We ran r2SCAN on cubic SnPtZr (F-43m) and found that its largest principal value of the lattice thermal conductivity tensor at 300 K calculated with the r²SCAN functional is 16.51 W/(m·K).
When benitoite-type ZrBaSi3O9 is calculated with r2SCAN, the largest principal value of the lattice thermal conductivity tensor at 300 K calculated with the r²SCAN functional is 3.42 W/(m·K).
When GaAlTe3 (Cc) is calculated with r2SCAN, the largest principal value of the lattice thermal conductivity tensor at 300 K calculated with the r²SCAN functional is 4.96 W/(m·K).
When trigonal SnTi2O6 (P-31m) is calculated with r2SCAN, the largest principal value of the lattice thermal conductivity tensor at 300 K calculated with the r²SCAN functional is 8.29 W/(m·K).
When rhombohedral AlSc3O6 (R-3) is calculated with r2SCAN, the largest principal value of the lattice thermal conductivity tensor at 300 K calculated with the r²SCAN functional is 18.21 W/(m·K).
We ran r2SCAN on orthorhombic TiLa2O5 (temperature: 300) and found that its largest principal value of the lattice thermal conductivity tensor at 300 K calculated with the r²SCAN functional is 4.29 W/(m·K), its isotope-pure κ_ph at T = 300 K, averaged over directions (BTE, r2SCAN) is 2.77 W/(m·K), its four-phonon scattering fraction for heat-carrying modes at 300 K from the Boltzmann transport equation with r2SCAN is 12.5 %, its phonon mean free path at which the normalized cumulative κ_L reaches 0.5 (BTE with r2SCAN, T = 300 K) is 15.7 nm, its κ_lat along the a axis at 300 K from the phonon Boltzmann equation in r2SCAN is 2.02 W/(m·K) and its phonon thermal conductivity along b at 300 K from r²SCAN Boltzmann transport calculations is 4.29 W/(m·K).